Calculated properties

| Crystal | Functional | Activation barrier with respect to the separately adsorbed reactants [eV] |
|---|---|---|
| elementary step cyclo[C(CHO)CHCHCHCH]* + O* -> cyclo[C(CO)CHCHCHCH]* + OH* on the Rh(100) surface | RPBE//rev-vdW-DF2 | 0.91 |